First-principles data

[r2SCAN] NbTi3B4 in Pm, #6: elastic modulus c11 = 446 GPa, elastic modulus c12 = 82.7 GPa, elastic modulus c13 = 119 GPa, elastic modulus c22 = 546 GPa, elastic modulus c23 = 104 GPa, elastic modulus c33 = 458 GPa
[r²SCAN+U] CrSmO4 in I4122, #98: elastic modulus c11 = 228 GPa, elastic modulus c12 = 50.9 GPa, elastic modulus c13 = 87.0 GPa, elastic modulus c33 = 316 GPa, elastic modulus c44 = 45.2 GPa, elastic modulus c66 = 11.9 GPa
[r2SCAN] CaBa2F6 in Immm, #71: elastic modulus c11 = 98.0 GPa, elastic modulus c12 = 49.2 GPa, elastic modulus c13 = 46.7 GPa, elastic modulus c22 = 117 GPa, elastic modulus c23 = 48.8 GPa, elastic modulus c33 = 107 GPa
[r2SCAN] Ga2Nb3ZrC2 in P3m1, #156: elastic modulus c11 = 313 GPa, elastic modulus c12 = 98.6 GPa, elastic modulus c13 = 120 GPa, elastic modulus c33 = 279 GPa, elastic modulus c44 = 125 GPa, elastic modulus c14 = -1.0 GPa
[r2SCAN] Mo2YLiO8 in P-1, #2: elastic modulus c24 = -3.1 GPa, elastic modulus c25 = 6.8 GPa, elastic modulus c26 = 0.7 GPa, elastic modulus c34 = -9.2 GPa, elastic modulus c35 = 9.2 GPa, elastic modulus c36 = -4.0 GPa
[r²SCAN+rVV10] MnZnTe2 in P-4m2, #115: elastic modulus c11 = 72.7 GPa, elastic modulus c12 = 25.3 GPa, elastic modulus c13 = 39.9 GPa, elastic modulus c33 = 65.1 GPa, elastic modulus c44 = 22.1 GPa, elastic modulus c66 = 11.0 GPa
[r2SCAN] SrPt2Al3 in C2/m: elastic modulus c44 = 50.3 GPa, elastic modulus c55 = 37.1 GPa, elastic modulus c66 = 51.1 GPa, elastic modulus c15 = 11.0 GPa, elastic modulus c25 = -9.0 GPa, elastic modulus c35 = -8.0 GPa
[r²SCAN+rVV10] Bi3YS6 in P21/m, #11: elastic modulus c46 = 4.7 GPa
[r2SCAN] Na3U2TiN6 in C2/m: elastic modulus c44 = 32.7 GPa, elastic modulus c55 = 33.0 GPa, elastic modulus c66 = 62.7 GPa, elastic modulus c15 = 14.2 GPa, elastic modulus c25 = -15.9 GPa, elastic modulus c35 = -0.9 GPa
[r2SCAN] SrPdSe2O6 in C2/c, #15: elastic modulus c44 = 44.9 GPa, elastic modulus c55 = 19.9 GPa, elastic modulus c66 = 9.6 GPa, elastic modulus c15 = 3.3 GPa, elastic modulus c25 = 9.3 GPa, elastic modulus c35 = 12.8 GPa
[r2SCAN] ZnPd2Mg8 in C2/m, #12: elastic modulus c11 = 69.7 GPa, elastic modulus c12 = 31.1 GPa, elastic modulus c13 = 37.9 GPa, elastic modulus c22 = 106 GPa, elastic modulus c23 = 49.3 GPa, elastic modulus c33 = 91.8 GPa
[r²SCAN+rVV10] BiGaBa2Sb in Pmmn, #59: elastic modulus c11 = 49.6 GPa, elastic modulus c12 = 25.1 GPa, elastic modulus c13 = 14.7 GPa, elastic modulus c22 = 43.0 GPa, elastic modulus c23 = 21.9 GPa, elastic modulus c33 = 52.4 GPa
[r2SCAN] MoLa2O6 in C2/c, #15: elastic modulus c46 = 7.4 GPa
[r2SCAN] Ag2PtMg4 in R-3m, #166: elastic modulus c11 = 114 GPa, elastic modulus c12 = 54.0 GPa, elastic modulus c13 = 42.1 GPa, elastic modulus c33 = 107 GPa, elastic modulus c44 = 32.2 GPa, elastic modulus c14 = -3.1 GPa
[r2SCAN] PdAg4F5 in I4/m, #87: elastic modulus c16 = -1.0 GPa
[r2SCAN] Al12Ru in Im-3, #204: elastic modulus c11 = 182 GPa, elastic modulus c12 = 60.9 GPa, elastic modulus c44 = 75.5 GPa